Computed values

PET-OMAD-S (machine-learned potential) run on HfZr2Ti3N6 in C2/m, (100) surface, 9.3 Å film finished: surface energy = 2.69 J/m²
LDA run on ilmenite-type ZnGeO3 in R-3, (11-20) surface, 5.0 Å film (remark: doubtful: it includes the strain energy of another functional's geometry) finished: surface energy = 1.38 J/m²
PET-OMat-S+D3(BJ) (machine-learned potential) run on GaAlS3(0 0 1) in No. 12, film 20.6 angstroms in thickness finished: surface energy = 0.86 J/m²
MACE-MPA-0 (machine-learned potential) run on Cd2SSe(1 1 0) in No. 123, film 10.9 angstroms in thickness finished: surface energy = 0.20 J/m²
r2SCAN run on Sr2MgWO6(1 0 0) in No. 87, film 8.2 angstroms in thickness finished: surface energy = 1.52 J/m²
PET-MAD-S 1.6 (machine-learned potential) run on alpha-Mg(0001), film 15.5 angstroms in thickness finished: surface energy = 0.64 J/m²; vs experimental value: Mg (P63/mmc): mean surface energy 0.79 J/m²
PBEsol run on fluorite-type SrCl2(1 1 0), film 17.1 angstroms in thickness finished: surface energy = 0.31 J/m²
PET-OMat-S (machine-learned potential) run on Co2NiSi6(11-20) in No. 164, film 5.7 angstroms in thickness finished: surface energy = 1.57 J/m²
r2SCAN run on Li3PS4(1 0 0) in No. 121, film 11.1 angstroms in thickness (remark: doubtful: it includes the strain energy of another functional's geometry) finished: surface energy = 0.53 J/m²
r2SCAN run on tetragonal LaC2(0 0 1), film 13.1 angstroms in thickness (remark: doubtful: it includes the strain energy of another functional's geometry) finished: surface energy = 0.86 J/m²
PET-OMat-S (machine-learned potential) run on tetragonal zircon BiVO4(1 1 0) in No. 141, film 5.2 angstroms in thickness finished: surface energy = 0.41 J/m²
PBE run on NbMo(1 1 0) in No. 221, film 11.4 angstroms in thickness finished: surface energy = 2.58 J/m²